First-principles data

Rh6NiPt [Cmmm]; PET-OMat-S (machine-learned potential); atomic volume: 14 Å^3/atom
Nb3Pd [Cmmm], (010) surface, 4.4 Å film; r2SCAN+SOC; mean density of states in a window of roughly ±0.2 eV centred on E_F: 0.868 states/eV per atom
AgNi3La2Si4 [P-4m2, tetragonal], neutral nickel-site vacancy (V_Ni) (4-fold site), supercell size: 30 atoms, reference: pure elements; DFT-HSE06 (remark: doubtful: it includes the strain energy of another functional's geometry); formation energy E_f: 1.2 eV
Ag3Sn4 [C2/m], (001) surface, 5.5 Å film; DFT-PBEsol; specific surface energy: 0.6 J m⁻²
VLiRb2Cl6 [R-3m, rhombohedral], thallium at the rubidium position (Tl_Rb) (site 1 of 2), site fraction 1/8; DFT-r2SCAN; a-axis lattice constant: 7.031 Å; lattice constant c: 34.91 Å; average distance from the dopant site to its 12 nearest neighbors: 3.533 Å; per-atom volume change ΔV/V_0: -0.401 %
Mg8SiSn3 [Pm-3m]; DFT-PBEsol; longitudinal wave speed c_L in a polycrystal: 5.085 km/s; speed of sound (shear waves, polycrystal): 2.978 km/s; elastic-constant Debye temperature T_D: 338.9 K
La2AsTe [Pmmn]; HSE03; calculated bandgap: 0.0 eV
Al8IrTiHf [I4/mmm, tetragonal]; PBEsol+D3(BJ)-ATM; mean density of states in a window of roughly ±0.4 eV centred on E_F: 0.416 states/eV per atom; mixing energy relative to Hf2IrAl8 and Ti2IrAl8 in the P4/mmm structure: 4.946 meV per atom
Bi2SnZn [I-42d, tetragonal]; HSE12s; mean density of states in a window of roughly ±0.2 eV centred on E_F: 0.023 states/eV per atom
Sn4TiS5Se5, phosphorus at the sulfur position (P_S) (site 1 of 5) in a sheet, site fraction 1/10; HSE03 (remark: doubtful); work function φ: 6.4 eV
Cd2STe [Cm]; DFT-HSE06; calculated largest spacing between adjacent energy levels near the Fermi level: 1.361 eV; calculated HOMO-LUMO energy gap ΔE_HL: 1.361 eV
WBa2O5 [Pnma, orthorhombic], ruthenium at the tungsten position (Ru_W), site fraction 1/4; DFT-r2SCAN (remark: doubtful); maximum site-projected spin moment: 1.050 Bohr magnetons